Simulation summary

Ni2PBr in P-4m2, #115
functional: DFT (PBEsol)
lowest zone-center optical phonon frequency (negative if imaginary): 104.2 cm⁻¹

ordered Sn0.5Ge0.5S in R3m, #160
functional: GW (G0W0 from PBE)
computed minimum direct band gap: 0.395 eV